DFT results

Compound, Symmetry, System, Method, Remark, Highest zone-center phonon frequency [cm-1]
V₆RuCo, "Pm3̄, #200", -, PET-OMat-S (machine-learned potential), without LO-TO splitting, 348
Cd₅ZnSe₃Te₃, "P3m1, #156", -, r2SCAN, without LO-TO splitting, 216
Ba3Mg2Cu2Bi4, P-3m1, -, HSE06, without LO-TO splitting, 238
L12 TiAl₃, "Pm3̄m, #221", biaxially strained by +0.5% in the (001) plane, r2SCAN, without LO-TO splitting, 358